formula, symmetry, functional, remark, result
trigonal In₂Al₄As₅P, P3m1, GGA-PBEsol, -, hole effective mass (harmonic mean over directions) 0.203 mₑ; Voigt–Reuss–Hill shear modulus 34.07 GPa; E_VRH 87.54 GPa; single-crystal elastic constant C11 116.8 GPa; single-crystal elastic constant C12 47.67 GPa
Ga4TeSe2S, P3m1, rev-vdW-DF2, doubtful: the gap is so narrow that the bands may be inverted, hole effective mass (harmonic mean over directions) 0.251 mₑ
tetragonal Zn₂InPN₄, I4̄, v2-sregTM, doubtful, hole effective mass (harmonic mean over directions) 1.007 mₑ
tetragonal YbNbO₄, I4₁/amd, r²SCAN, 4f levels left out, hole effective mass (harmonic mean over directions) 1.426 mₑ; Voigt–Reuss–Hill shear modulus 37.89 GPa; E_VRH 104.8 GPa; single-crystal elastic constant C11 258.8 GPa; single-crystal elastic constant C12 89.95 GPa